Computed values

TASK on r²SCAN+rVV10 geometries predicts that a shorted capacitor of polar (Pca21) Hf0.5Zr0.5O2 (111) between Pt(111) electrodes (6 cation planes thick, ordered alloy, fcc Pt strained to fit the film, abrupt single-domain model, polarization counted from cubic fluorite, with 1/2 O removed and 1/2 N added for each outermost cation at its top interface, polarized away from the top interface) (remark: the same calculation in HSE06 missed its lab check) has a Φ_n (P pointing away from the interface) of 2.44 eV, a Schottky barrier for electrons Φ_Bn (P toward the contact) of 2.75 eV, a p-type SBH (polarization away from the interface) of 2.89 eV and a p-type Schottky barrier with polarisation pointing towards the interface of 2.58 eV.

TASK on r²SCAN+rVV10 geometries predicts that a shorted capacitor of polar (Pca21) Hf0.5Zr0.5O2 (001) between W(110) electrodes (8 cation planes thick, ordered alloy, bcc W strained to fit the film, abrupt single-domain model, polarization counted from cubic fluorite, with Pt in place of the metal of the electrode's first plane at its top interface, polarized away from the top interface) (remark: the same calculation in HSE06 missed its lab check; an electrode reconstructed) has a Φ_n (P pointing away from the interface) of 2.63 eV, a Schottky barrier for electrons Φ_Bn (P toward the contact) of 2.43 eV, a p-type SBH (polarization away from the interface) of 2.69 eV and a p-type Schottky barrier with polarisation pointing towards the interface of 2.90 eV.

PBEsol with a finer k-mesh on r²SCAN+rVV10 geometries gives a shorted FeCAP made of (001)-oriented Pca21 ZrO2 and Mo(110) electrodes (8 cation planes, bcc Mo electrodes strained to the film, abrupt interfaces, single domain, P relative to cubic fluorite, top interface with 1/2 O removed and 1/2 F added per outermost cation, P pointing toward the top interface) (remark: the same calculation in HSE06 missed its lab check) a Φ_n (P pointing away from the interface) of 1.22 eV, a Schottky barrier for electrons Φ_Bn (P toward the contact) of 1.38 eV, a p-type SBH (polarization away from the interface) of 2.62 eV and a p-type Schottky barrier with polarisation pointing towards the interface of 2.46 eV.

r²SCAN+rVV10 gives the Mo(110)/wz-Al0.67Sc0.33N(0001)/Mo(110) heterostructure under short-circuit conditions (8 cation planes thick, ordered alloy with zigzag chains of the rarer cation, bcc Mo strained to fit the film, single domain, with Ga in place of all the outermost cations at its top interface, polarized toward the top interface) (remark: the same calculation in HSE06 missed its lab check) a Φ_n (P pointing away from the interface) of 0.94 eV, a Schottky barrier for electrons Φ_Bn (P toward the contact) of 2.05 eV, a p-type SBH (polarization away from the interface) of 2.39 eV and a p-type Schottky barrier with polarisation pointing towards the interface of 1.28 eV.